First-principles data

crystal, symmetry, theory, energy of mixing from Hf4Mn3Ir and Ti4Mn3Ir in the Pmmm structure [meV/atom], Poisson's ratio (Hill average), longitudinal speed of sound in a polycrystal [km/s], transverse speed of sound in a polycrystal [km/s], elastic Debye temperature [K]
orthorhombic IrMn₃Ti₂Hf₂, Pmmm, DFT (PBEsol), 43.68, 0.311, 5.120, 2.680, 366.2